VZr2Ge2 (P4/mbm); r²SCAN; occupation n_4d per Zr atom 3.2; E_F-referenced center of mass of the occupied Zr 4d partial DOS -2.38 eV; occupation n_3d per V atom 3.8; E_F-referenced center of mass of the occupied V 3d partial DOS -1.55 eV; occupation n_4s per Ge atom 1.3; E_F-referenced center of mass of the occupied Ge 4s partial DOS -9.45 eV
CeNi2Ge2 (I4/mmm); r²SCAN; occupation n_4s per Ge atom 1.4; E_F-referenced center of mass of the occupied Ge 4s partial DOS -9.13 eV; occupation n_4p per Ge atom 3.0; E_F-referenced center of mass of the occupied Ge 4p partial DOS -3.27 eV
Sn2Ga3RhLa3 (P-62m); r²SCAN; occupation n_4s per Ga atom 1.2; E_F-referenced center of mass of the occupied Ga 4s partial DOS -6.26 eV; occupation n_4p per Ga atom 2.0; E_F-referenced center of mass of the occupied Ga 4p partial DOS -2.88 eV; occupation n_5s per Sn atom 1.3; E_F-referenced center of mass of the occupied Sn 5s partial DOS -7.30 eV
Al2AuSc3 (P4/mmm); r²SCAN; occupation n_3d per Sc atom 1.9; E_F-referenced center of mass of the occupied Sc 3d partial DOS -2.14 eV; occupation n_5d per Au atom 9.6; E_F-referenced center of mass of the occupied Au 5d partial DOS -5.36 eV; occupation n_3p per Al atom 2.5; E_F-referenced center of mass of the occupied Al 3p partial DOS -2.76 eV
Al5NiCo4 (P4/mmm); r²SCAN; occupation n_3d per Co atom 8.1; E_F-referenced center of mass of the occupied Co 3d partial DOS -1.98 eV; occupation n_3d per Ni atom 9.0; E_F-referenced center of mass of the occupied Ni 3d partial DOS -2.54 eV; occupation n_3p per Al atom 2.3; E_F-referenced center of mass of the occupied Al 3p partial DOS -4.43 eV
BaSr3Al8 (P3m1); r²SCAN; occupation n_5p per Ba atom 5.9; E_F-referenced center of mass of the occupied Ba 5p partial DOS -13.54 eV; occupation n_3p per Al atom 2.5; E_F-referenced center of mass of the occupied Al 3p partial DOS -2.46 eV
C6Cl10 (P21/c); r²SCAN+rVV10; occupation n_2p per C atom 2.7; occupation n_3p per Cl atom 5.0; chlorine 3p band centre (filled states only, valence band top at zero) -3.21 eV
Cs2RbTaTe4 (I-42m); r²SCAN+rVV10; occupation n_5p per Cs atom 6.0; cesium 5p band centre (filled states only, valence band top at zero) -8.24 eV; occupation n_4p per Rb atom 6.0; rubidium 4p band centre (filled states only, valence band top at zero) -10.99 eV; occupation n_5d per Ta atom 3.7; tantalum 5d band centre (filled states only, valence band top at zero) -1.69 eV
Ba2CrPaS6 (P21/c); r²SCAN; occupation n_5p per Ba atom 6.0; barium 5p band centre (filled states only, valence band top at zero) -12.16 eV; occupation n_3d per Cr atom 4.7; chromium 3d band centre (filled states only, valence band top at zero) -2.11 eV; occupation n_6d per Pa atom 3.0; occupation n_5f per Pa atom 1.8
RhFe4 (R-3m); r²SCAN; occupation n_3d per Fe atom 6.7; E_F-referenced center of mass of the occupied Fe 3d partial DOS -2.65 eV; occupation n_4d per Rh atom 8.4; E_F-referenced center of mass of the occupied Rh 4d partial DOS -3.17 eV
In8Pd2Ni3 (Cmmm); r²SCAN; occupation n_5p per In atom 2.1; E_F-referenced center of mass of the occupied In 5p partial DOS -3.56 eV
Pb2In(PO4)(P2O7) (P21/c); r²SCAN; occupation n_6s per Pb atom 1.9; lead 6s band centre (filled states only, valence band top at zero) -4.65 eV; occupation n_6p per Pb atom 0.8; lead 6p band centre (filled states only, valence band top at zero) -3.34 eV; occupation n_5s per In atom 0.5; indium 5s band centre (filled states only, valence band top at zero) -6.46 eV
CuRh3Zr4 (Pmmm); r²SCAN; occupation n_4d per Zr atom 3.0; E_F-referenced center of mass of the occupied Zr 4d partial DOS -2.77 eV; occupation n_4d per Rh atom 8.3; E_F-referenced center of mass of the occupied Rh 4d partial DOS -3.27 eV; occupation n_3d per Cu atom 9.7; E_F-referenced center of mass of the occupied Cu 3d partial DOS -3.43 eV
NbIBr3Cl (P-1); r²SCAN+rVV10; occupation n_4d per Nb atom 3.7; occupation n_5p per I atom 5.0; iodine 5p band centre (filled states only, valence band top at zero) -1.32 eV; occupation n_4p per Br atom 5.2; bromine 4p band centre (filled states only, valence band top at zero) -1.94 eV; occupation n_3p per Cl atom 5.3
Cu4YLa (Immm); r²SCAN; occupation n_5d per La atom 2.5; E_F-referenced center of mass of the occupied La 5d partial DOS -2.41 eV; occupation n_4f per La atom 0.2; E_F-referenced center of mass of the occupied La 4f partial DOS -1.95 eV; occupation n_4d per Y atom 2.1; E_F-referenced center of mass of the occupied Y 4d partial DOS -2.23 eV
CoPdAu (P4/nmm); r²SCAN; occupation n_3d per Co atom 7.6; E_F-referenced center of mass of the occupied Co 3d partial DOS -3.21 eV; occupation n_4d per Pd atom 9.4; E_F-referenced center of mass of the occupied Pd 4d partial DOS -2.83 eV; occupation n_5d per Au atom 9.8; E_F-referenced center of mass of the occupied Au 5d partial DOS -4.15 eV